Simulation summary

trigonal MgZn3Se3Te (P3m1, #156), under biaxial strain of -1% in the (11-20) plane; HSE; volume per atom 25.1 Å³ per atom
monoclinic ZnHg2S3 (Cc, #9); r²SCAN; volume per atom 23.6 Å³ per atom